{"compound": "Ni3PtRu4", "space_group": "P4/mmm", "method": "PET-OMat-S (machine-learned potential)", "bulk modulus [GPa]": 248}
{"compound": "V3Ta2C5", "space_group": "P-6m2", "method": "SevenNet-l3i5 (machine-learned potential)", "bulk modulus [GPa]": 270}
{"compound": "Co5Pd2", "space_group": "C2/m", "method": "EAM (force field)", "bulk modulus [GPa]": 182}
{"compound": "aluminium", "space_group": "Fm-3m", "experiment": "bulk modulus 77 GPa (polycrystal, rolled)", "method": "DFT (PBEsol)", "bulk modulus [GPa]": 84}
{"compound": "WHf3Si8", "space_group": "Amm2", "method": "PET-OMat-S (machine-learned potential)", "bulk modulus [GPa]": 132}
{"compound": "Al3Cu3Co2", "space_group": "P-6m2", "method": "SevenNet-l3i5 (machine-learned potential)", "bulk modulus [GPa]": 128}
{"compound": "cuprite dicopper oxide", "experiment": "bulk modulus 110 GPa (cuprite, 300 K, adiabatic)", "method": "PBE+D3(BJ)", "bulk modulus [GPa]": 122}
{"compound": "thortveitite-type YDS", "experiment": "Y2Si2O7 (γ, P21/c): bulk modulus 112 GPa (ceramic)", "method": "DFT (PBE)", "bulk modulus [GPa]": 138}